DFT results

Crystal & Symmetry & Functional & Remark & Highest phonon wavenumber at q = 0 (without LO–TO splitting) [cm⁻¹] \\
\hline
FeNi2S4 & C2/m & DFT-r2SCAN & doubtful; without LO-TO splitting & 362 \\